Calculated properties

* diamond cubic silicon (space group Fd-3m), substitutional aluminum paired with the oxygen interstitial, charge -1, C1 but nearly Cs symmetry, atom: the defect's O, with 1 Si and 1 Al as neighbours: r²SCAN Si-O-Al angle 155 degrees